Simulation summary

CdGeTeO6 (space group P312, no. 149) by DFT-PBEsol -> shear modulus (VRH average) 56.04 GPa, Hill Young's modulus EH 147.2 GPa, elastic stiffness coefficient c11 286.2 GPa, elastic stiffness coefficient c12 136.3 GPa, elastic stiffness coefficient c13 72.15 GPa
RbBe4As3 (space group P4/mmm), on the lattice of CsBe4As3 by DFT (LDA) -> shear modulus (VRH average) 30.88 GPa, Hill Young's modulus EH 74.84 GPa, elastic stiffness coefficient c11 134.7 GPa, elastic stiffness coefficient c12 3.30 GPa, elastic stiffness coefficient c13 15.59 GPa
In3GaAsSb3 (space group R3m) by PET-OMat-S (machine-learned potential) -> shear modulus (VRH average) 19.50 GPa, Hill Young's modulus EH 50.19 GPa, elastic stiffness coefficient c11 69.93 GPa, elastic stiffness coefficient c12 27.26 GPa, elastic stiffness coefficient c13 20.95 GPa, elastic stiffness coefficient c33 74.77 GPa
LaRuIrAsP (space group C222) by PET-MAD-S 1.6 (machine-learned potential) -> shear modulus (VRH average) 39.19 GPa, Hill Young's modulus EH 105.3 GPa, Γ-point frequency of the computational cell's topmost phonon branch 396.0 cm^-1, energy difference ΔE with respect to the C2221 ordered configuration 1.270 meV atom⁻¹, Hill-averaged Poisson ratio 0.344, longitudinal acoustic velocity (polycrystalline average) 4.164 km/s
Ba2Pt2Pd2As3 (space group I-4m2, no. 119), constrained to the Ba2Pt2Pd2P3 lattice by DFT-PBEsol -> shear modulus (VRH average) 43.31 GPa, Hill Young's modulus EH 118.6 GPa, elastic stiffness coefficient c11 200.6 GPa, elastic stiffness coefficient c12 116.4 GPa, elastic stiffness coefficient c13 125.6 GPa, elastic stiffness coefficient c33 233.2 GPa
Rh4IrPtAl6 (space group P4/mmm) by PET-OMat-S (machine-learned potential) -> shear modulus (VRH average) 60.81 GPa, Hill Young's modulus EH 165.1 GPa, elastic stiffness coefficient c11 282.2 GPa, elastic stiffness coefficient c12 121.5 GPa, elastic stiffness coefficient c13 182.9 GPa, elastic stiffness coefficient c33 202.3 GPa
Sr3NbN3 (space group Cmcm), on the lattice of Ca3NbN3 by DFT-PBEsol -> shear modulus (VRH average) 47.49 GPa, Hill Young's modulus EH 127.6 GPa, Hill-averaged Poisson ratio 0.343, longitudinal acoustic velocity (polycrystalline average) 5.937 km/s, transverse wave speed cT in a polycrystalline solid 2.900 km/s
TaPd2Cu (space group P4/mmm, no. 123) by EAM (force field) -> shear modulus (VRH average) 26.78 GPa, Hill Young's modulus EH 74.61 GPa, elastic stiffness coefficient c11 145.9 GPa, elastic stiffness coefficient c12 117.9 GPa, elastic stiffness coefficient c13 160.6 GPa, elastic stiffness coefficient c33 205.1 GPa
CoNi4Au3 (space group Cmmm, no. 65) by PET-OMat-S (machine-learned potential) -> shear modulus (VRH average) 56.20 GPa, Hill Young's modulus EH 151.9 GPa, Hill-averaged Poisson ratio 0.351, longitudinal acoustic velocity (polycrystalline average) 4.243 km/s, transverse wave speed cT in a polycrystalline solid 2.032 km/s, θD from the mean sound velocity 285.8 K
Sc3Sb2Bi (space group P63/mmc, no. 194) by MACE-MPA-0 (machine-learned potential) -> shear modulus (VRH average) 37.09 GPa, Hill Young's modulus EH 93.21 GPa, elastic stiffness coefficient c11 102.2 GPa, elastic stiffness coefficient c12 37.47 GPa, elastic stiffness coefficient c13 48.96 GPa, elastic stiffness coefficient c33 99.18 GPa
BaSn6 (space group Cmcm, no. 63) by PET-OMAD-S (machine-learned potential) -> shear modulus (VRH average) 11.24 GPa, Hill Young's modulus EH 30.60 GPa, Hill-averaged Poisson ratio 0.362, longitudinal acoustic velocity (polycrystalline average) 2.918 km/s, transverse wave speed cT in a polycrystalline solid 1.357 km/s, θD from the mean sound velocity 141.8 K
GdCoPbSi2 (space group Ama2, no. 40) by PET-OMat-S (machine-learned potential) -> shear modulus (VRH average) 38.30 GPa, Hill Young's modulus EH 100.5 GPa, Γ-point frequency of the computational cell's topmost phonon branch 373.1 cm^-1, energy difference ΔE with respect to the I4mm ordered configuration -35.17 meV atom⁻¹, Hill-averaged Poisson ratio 0.312, longitudinal acoustic velocity (polycrystalline average) 4.106 km/s
RbGeBi (space group P63mc, no. 186) by N12 -> shear modulus (VRH average) 11.67 GPa, Hill Young's modulus EH 29.61 GPa, elastic stiffness coefficient c11 40.15 GPa, elastic stiffness coefficient c12 18.59 GPa, elastic stiffness coefficient c13 10.52 GPa, elastic stiffness coefficient c33 34.71 GPa
AgAlSiTe2Se2 (space group P1, no. 1) by PET-OMAD-S (machine-learned potential) -> shear modulus (VRH average) 17.90 GPa, Hill Young's modulus EH 45.53 GPa, Γ-point frequency of the computational cell's topmost phonon branch 408.8 cm^-1, ΔE relative to the C2 ordered structure (100% unlike pairs) 16.34 meV atom⁻¹, Hill-averaged Poisson ratio 0.272, longitudinal acoustic velocity (polycrystalline average) 3.372 km/s
TaNb2WC4 (space group R3m, no. 160) by PET-OMAD-S (machine-learned potential) -> shear modulus (VRH average) 142.9 GPa, Hill Young's modulus EH 370.0 GPa, elastic stiffness coefficient c11 480.7 GPa, elastic stiffness coefficient c12 194.5 GPa, elastic stiffness coefficient c13 226.2 GPa, elastic stiffness coefficient c33 443.8 GPa
La6IrO12 (space group R-3, no. 148) by SevenNet-l3i5+D3(BJ) (machine-learned potential) -> shear modulus (VRH average) 44.73 GPa, Hill Young's modulus EH 119.4 GPa, elastic stiffness coefficient c11 177.6 GPa, elastic stiffness coefficient c12 95.58 GPa, elastic stiffness coefficient c13 84.21 GPa, elastic stiffness coefficient c33 198.7 GPa
KMgAsO4 (space group I-4, no. 82) by DFT-PBEsol -> shear modulus (VRH average) 13.78 GPa, Hill Young's modulus EH 37.29 GPa, elastic stiffness coefficient c11 76.16 GPa, elastic stiffness coefficient c12 27.42 GPa, elastic stiffness coefficient c13 32.55 GPa
Sc10MnRu (space group P-1, no. 2) by MACE-MPA-0 (machine-learned potential) -> shear modulus (VRH average) 24.69 GPa, Hill Young's modulus EH 63.70 GPa, Hill-averaged Poisson ratio 0.290, longitudinal acoustic velocity (polycrystalline average) 4.713 km/s, transverse wave speed cT in a polycrystalline solid 2.562 km/s, θD from the mean sound velocity 302.4 K
CsNa2TaSe4 (space group I-42m, no. 121) by DFT-PBEsol -> shear modulus (VRH average) 6.16 GPa, Hill Young's modulus EH 16.68 GPa, elastic stiffness coefficient c11 38.31 GPa, elastic stiffness coefficient c12 17.12 GPa, elastic stiffness coefficient c13 10.80 GPa
Mo3Mg (space group Pm-3n, no. 223) by PET-OMat-S (machine-learned potential) -> shear modulus (VRH average) 24.64 GPa, Hill Young's modulus EH 70.54 GPa, elastic stiffness coefficient c11 197.3 GPa, elastic stiffness coefficient c12 158.6 GPa, elastic stiffness coefficient c44 28.96 GPa, Hill-averaged Poisson ratio 0.431
Si6H16O4P2 (space group P-1) by SevenNet-0+D3(BJ) (machine-learned potential) (remark: doubtful: it relaxed to a cell whose proportions differ from the given one's by over 8%) -> shear modulus (VRH average) 7.25 GPa, Hill Young's modulus EH 17.26 GPa, Hill-averaged Poisson ratio 0.190
Pt4Cu3AgSb8 (space group P-3m1, no. 164) by MACE-MPA-0 (machine-learned potential) -> shear modulus (VRH average) 26.32 GPa, Hill Young's modulus EH 71.58 GPa, elastic stiffness coefficient c11 121.6 GPa, elastic stiffness coefficient c12 70.60 GPa, elastic stiffness coefficient c13 59.51 GPa, elastic stiffness coefficient c33 143.0 GPa
SrCuAs (space group P4/nmm, no. 129) by SevenNet-0 (machine-learned potential) -> shear modulus (VRH average) 21.69 GPa, Hill Young's modulus EH 56.65 GPa, elastic stiffness coefficient c11 88.43 GPa, elastic stiffness coefficient c12 35.84 GPa, elastic stiffness coefficient c13 36.29 GPa, elastic stiffness coefficient c33 55.53 GPa
SrSnN2O8 (space group C2/m, no. 12) by SevenNet-l3i5 (machine-learned potential) -> shear modulus (VRH average) 28.95 GPa, Hill Young's modulus EH 76.92 GPa, Hill-averaged Poisson ratio 0.329, longitudinal acoustic velocity (polycrystalline average) 5.328 km/s, transverse wave speed cT in a polycrystalline solid 2.693 km/s, θD from the mean sound velocity 386.7 K